First-principles data

1. AlCu$_{4}$Pt$_{2}$ (R3m, #160): EAM (force field) V/N 13.5 Å^3/atom
2. ordered Cd$_{0.375}$Hg$_{0.125}$Zn$_{0.5}$Te (R3m, #160): PET-OMat-S (machine-learned potential) (remark: without LO-TO splitting) highest-frequency Γ mode without LO–TO splitting 179 cm^-1
3. AlWO$_{4}$ (C2/m, #12), +1% biaxial strain in the (100) plane: r2SCAN (remark: doubtful) average electron effective mass 3.79 mₑ
4. SnLa$_{2}$Cl$_{2}$ (R-3m, #166): HSE06+D3 calculated E$_{gap}$ 0.46 eV